DFT-r2SCAN run on oxygen vacancy near the HfO2/GaAs(110) interface, 0.8 Å into the amorphous HfO2 from interface 1, the upper (110) face of GaAs against HfO2, at a site bonded to 1 Ga + 2 Hf (remark: one site in one model; a metastable level in HSE06; the glass itself may hold the carrier; not converged with the cell's size; the same calculation in HSE06 missed its lab check) finished: transition level above valence band of GaAs (0/-1) = 0.83 eV, transition level above valence band of GaAs (-1/-2) = 0.84 eV
HISS run on V_O defect in the vicinity of the interface between Al2O3 and the Ga-terminated (001) surface of GaAs, 4.7 Å into the amorphous Al2O3 from interface 2, the lower cation-terminated (001) face of GaAs against Al2O3, at a site bonded to 4 Al (remark: one site in one model; includes a wider rearrangement of the stack; not converged with the cell's size; a lower structure may be missing; the same calculation in HSE06 missed its lab check) finished: transition level above valence band of GaAs (+2/0) = 1.59 eV
HISS run on a P vacancy near the interface of pseudomorphic In0.5Ga0.5P on GaAs(001), 3.5 Å into the In0.5Ga0.5P from interface 1, at a site bonded to 2 Ga + 2 In (remark: one site in one model; a metastable level in HSE06; includes a wider rearrangement of the stack; not converged with the cell's size; the same calculation in HSE06 missed its lab check) finished: transition level above valence band of GaAs (-2/-3) = 1.51 eV